Within vdW-DF3-opt2, rhombohedral Mg4TeSe2S (R3m, rhombohedral) is found to have a density of 4.08 g/cm³ and an energy above competing phases of 48 meV/atom.
Within r2SCAN, a (201) slab of tetragonal Tb2Ni2Sn intermetallic (P4/mbm, tetragonal) (without spin polarization) is found to have a surface energy of 1.1 J/m².